Q: What does DFT (r2SCAN) give for ScCrO2(OH)2 (Cc)?
A: The ρ_calc is 3.92 g/cc, the signed distance to the hull of all other phases (positive above) is 29 meV per atom and the atomisation energy per atom is 5.29 eV atom⁻¹.

Q: What does DFT (PBE) give for Ba₂Pt (R3̄m, No. 166)?
A: The ρ_calc is 5.68 g/cc, the atomisation energy per atom is 3.77 eV atom⁻¹ and the density of states at the Fermi energy is 0.47 per eV per atom.